{"formula": "Si5C", "sg": "P2/m", "case": "Sb-for-Si substitution (site 3 of 5), 1 in 20", "xc": "r2SCAN", "cell parameter a [Å]": 6.318, "length of lattice vector b [Å]": 3.648, "length of lattice vector c [Å]": 8.802, "mean dopant–neighbour distance over the 4 closest atoms [Å]": 2.527, "volume change per atom [%]": 2.232}
{"formula": "intermetallic Pt3Ni4Al7", "sg": "P4/mmm", "xc": "r2SCAN", "density of electronic states g(E) within roughly 0.4 eV on either side of the Fermi level [states/eV per atom]": 0.397}
{"formula": "InAgAu2Y3Mg2", "sg": "Cm", "xc": "OFR2", "density of electronic states g(E) within roughly 0.4 eV on either side of the Fermi level [states/eV per atom]": 0.661}
{"formula": "copper hafnium selenide Cu2HfSe3", "sg": "C2/m", "xc": "HSE06", "ΔH_f [eV per atom]": -0.91}
{"formula": "CdZn4Se2Te3", "sg": "R3m", "case": "(11-20) surface, 6.3 Å film", "xc": "LDA", "remark": "doubtful: it includes the strain energy of another functional's geometry", "surface energy per unit area [J m-2]": 0.38}
{"formula": "scandium lead hafnium oxide Sc2PbHfO6", "sg": "R3", "case": "neutral O monovacancy (site 2 of 2), 40-atom cell", "xc": "HSE06", "calculated largest energy gap near the Fermi level [eV]": 2.018, "calculated occupied-unoccupied gap [eV]": 1.941}
{"formula": "intermetallic Ta6Al7", "sg": "R-3m", "xc": "PET-OMat-S (machine-learned potential)", "lowest optical-branch frequency at the BZ center (negative for an imaginary mode) [cm-1]": 77.93}
{"formula": "Ag3SiTe4", "sg": "Pmn21", "case": "(110) surface, 11.3 Å film", "xc": "HSE03", "work function Φ [eV]": 5.37}
{"formula": "Ti8C4O3", "sg": "C2/m", "xc": "r2SCAN", "cell parameter a [Å]": 8.568, "length of lattice vector b [Å]": 8.602, "length of lattice vector c [Å]": 6.043}
{"formula": "intermetallic HfPt9Sn2", "sg": "P4/mmm", "case": "neutral Pt monovacancy (site 2 of 4), 24-atom cell", "xc": "r2SCAN", "remark": "doubtful: the average over energy may be far from the value at the Fermi level itself, and can even change the other way", "density of electronic states g(E) within roughly 0.4 eV on either side of the Fermi level [states/eV per atom]": 0.312}
{"formula": "Ta4Ru3Al", "sg": "P4/mmm", "case": "(110) surface, 4.2 Å film", "xc": "HSE06", "calculated VBM–CBM gap [eV]": 0.00}
{"formula": "ErH3O3 (0001)", "sg": "P63/m", "case": "5.2 Å film", "xc": "MACE-MPA-0 (machine-learned potential)", "remark": "not the ground state", "surface energy per unit area [J m-2]": 0.75}
{"formula": "intermetallic Y3Pt2Ni", "sg": "P21/m", "xc": "r²SCAN+rVV10", "remark": "doubtful: it includes the strain energy of another functional's geometry", "ΔH_f [eV per atom]": -1.02}
{"formula": "TiSb3P", "sg": "Pm", "xc": "vdW-DF-cx", "density of electronic states g(E) within roughly 0.4 eV on either side of the Fermi level [states/eV per atom]": 0.626}
{"formula": "Pd5Se", "sg": "C2/m", "case": "(100) surface, 3.8 Å film", "xc": "r2SCAN", "surface energy per unit area [J m-2]": 1.53}
{"formula": "potassium iron silver fluoride KFeAgF6", "sg": "C2", "case": "(100) surface plane, 5.9 Å film", "xc": "r2SCAN", "net magnetization [Bohr magnetons per atom]": 0.44}